Computed values

Calculations on the nickel osmium oxide NiOsO4 (space group Cmmm) with DFT-r2SCAN yield a net magnetization of 0.16 Bohr magnetons per atom. With DFT-r2SCAN, we obtain for Sr7GeTa32O88 (space group P312) a net magnetization of 0.00 Bohr magnetons per atom. Calculations on the strontium magnesium oxide SrMg2O3 (space group P-3m1) with DFT-r2SCAN yield a net magnetization of 0.00 Bohr magnetons per atom. Calculations on NaGeN (space group P63mc) with HSE06+D3 yield a net magnetization of 0.00 Bohr magnetons per atom. With DFT-HSE06, we obtain for Li16Fe8CrB7O32 (space group C2) (remark: the magnetic order is undecided) a net magnetization of 0.11 Bohr magnetons per atom. Calculations on the calcium cadmium oxide Ca26CdO27 (space group Fm-3m) with r2SCAN0 yield a net magnetization of 0.00 Bohr magnetons per atom. With r2SCAN+rVV10, we obtain for the barium tin antimonide BaSnSb2 (space group I4/mcm) a net magnetization of 0.00 Bohr magnetons per atom. With DFT-r2SCAN, we obtain for TlZnAsO4 (space group P21) a net magnetization of 0.00 Bohr magnetons per atom.